{"formula": "layer of atomic F on the (111) facet of Pd", "case": "5.0 F atoms/nm²", "xc": "r2SCAN+rVV10 on rescaled rev-vdW-DF2 geometries", "remark": "the same calculation in rev-vdW-DF2 missed its lab check on pure metals", "reaction energy per F atom for HF(g) → F* + ½ H2(g), negative if exothermic [eV]": 0.34}
{"formula": "layer of F adatoms on Al/Ru-terminated RuAl(110)", "case": "5.3 F atoms/nm²", "xc": "r2SCAN+rVV10 on rescaled rev-vdW-DF2 geometries", "remark": "the same calculation in rev-vdW-DF2 missed its lab check on pure metals; the slab may have a lower magnetic state", "reaction energy per F atom for HF(g) → F* + ½ H2(g), negative if exothermic [eV]": -1.12}
{"formula": "a layer of atomic F on the Ru(0001) surface", "case": "5.2 F atoms/nm²", "xc": "rev-vdW-DF2", "remark": "this method missed its lab check on pure metals", "reaction energy per F atom for HF(g) → F* + ½ H2(g), negative if exothermic [eV]": -0.45}
{"formula": "layer of atomic F on the Ni-terminated δ-Ni2Si(100) surface", "case": "axes b < a < c, 9.6 F atoms/nm²", "xc": "BEEF-vdW on rescaled rev-vdW-DF2 geometries", "remark": "the same calculation in rev-vdW-DF2 missed its lab check on pure metals; the clean slab may be magnetic; the layer reconstructs the surface, and other reconstructions may be lower; metastable, as a structure with another adatom moved lies lower", "reaction energy per F atom for HF(g) → F* + ½ H2(g), negative if exothermic [eV]": -0.62}